DFT results

crystal & space group & system & theory & result & measured \\
\hline
Bi2Se2Te & - & 2D sheet, strained +0.75% along both in-plane axes & PBE+D3(BJ) & energy difference ΔE with respect to the unstrained lattice 0.867 meV per atom; average in-plane stress σ_2D (+ tensile, − compressive) 0.592 N/m & - \\
Cu2SiO4 & I4_1/amd & +0.8% equibiaxial strain in (001) & DFT (PBE) & mean density of states in a window of roughly ±0.4 eV centred on E_F 0.196 states/eV per atom; spin polarisation of the electronic states near the Fermi level -6.36 %; maximum site-projected spin moment 0.589 Bohr magnetons; energy difference ΔE with respect to the unstrained lattice 1.235 meV per atom; direction-averaged in-plane stress σ_ip (positive for tension) 1.841 GPa & - \\
ordered ReSe1.5S0.5 & - & 2D sheet, strained -1.5% along both in-plane axes & DFT (PBEsol) & hole effective mass (harmonic mean over directions) 1.517 m_e; energy difference ΔE with respect to the unstrained lattice 8.582 meV per atom; average in-plane stress σ_2D (+ tensile, − compressive) -2.770 N/m & - \\
LiMnC2O6 & R-3 & - & PBE+U & enthalpy of formation -2.0 eV per atom & - \\
Na3Cl2Br & P-6m2 & -1.5% equibiaxial strain in (0001) & SevenNet-0 (machine-learned potential) & energy difference ΔE with respect to the unstrained lattice 1.673 meV per atom; direction-averaged in-plane stress σ_ip (positive for tension) -0.756 GPa & - \\
Ba2TaSnO6 & P4/mmm & +3.6% equibiaxial strain in (001) & rSCAN & mean density of states in a window of roughly ±0.2 eV centred on E_F 0.102 states/eV per atom & - \\
orthorhombic Ag3Sn & - & -1.5% equibiaxial strain in (001) & PET-OMAD-S (machine-learned potential) & energy difference ΔE with respect to the unstrained lattice 2.986 meV per atom; direction-averaged in-plane stress σ_ip (positive for tension) -1.719 GPa & - \\
GaVC2 & R3m & - & DFT (PBE) & electron effective mass 0.59 m_e & - \\
SnGe2HfO8 & Cmm2 & - & DFT (PBEsol) & electron effective mass 0.27 m_e & - \\
InBi3Te3 & R3m & - & PBE+D3(BJ) & enthalpy of formation -0.1 eV per atom & - \\
WReS2Te2 & P-6m2 & - & r²SCAN+rVV10 & V/N 22 Å³/atom & - \\
1T-hafnium disulfide & - & - & DFT (LDA) & computed band-gap energy 0.6 eV & band gap = 1.96 eV (indirect) \\